Simulation summary

NiAsO3(0001) surface (P-31m) by HSE06, as a correction to r²SCAN+U+rVV10 => HSE06 ionisation potential (IP) 5.74 eV, electron affinity χ of the lowest-energy surface calculated with HSE06 2.29 eV
Li2PO2N (Cmc21), (010) surface by HSE06, as a correction to r²SCAN+rVV10 => HSE06 ionisation potential (IP) 7.20 eV, EA (HSE06) -0.45 eV
SnBeCu2Te4(1 0 2) surface (I-4) by HSE06, as a correction to r²SCAN => HSE06 ionisation potential (IP) 5.43 eV, EA (HSE06) 4.68 eV
ordered In0.875Ga0.125Sb(1 1 0) surface (F-43m) by HSE06, as a correction to r²SCAN+rVV10 => HSE06 ionisation potential (IP) 4.79 eV, electron affinity χ of the lowest-energy surface calculated with HSE06 4.32 eV
Al2GeTe (I-42d), (110) surface by HSE06, as a correction to r²SCAN+rVV10 => HSE06 ionisation potential (IP) 5.19 eV, electron affinity χ of the lowest-energy surface calculated with HSE06 3.63 eV
ZnIn2GeN4 (Pmn21), (110) surface by HSE06, as a correction to r²SCAN+rVV10 => HSE06 ionisation potential (IP) 5.89 eV, electron affinity χ of the lowest-energy surface calculated with HSE06 4.15 eV
Cr2CoSe4(2 0 -1) surface (C2/m) by HSE06, as a correction to r²SCAN+rVV10 => HSE06 ionisation potential (IP) 5.63 eV, electron affinity χ of the lowest-energy surface calculated with HSE06 4.37 eV
BeZn2Te3(0 1 0) surface (Cc) by HSE06, as a correction to r²SCAN+rVV10 => HSE06 ionisation potential (IP) 5.63 eV, EA (HSE06) 2.81 eV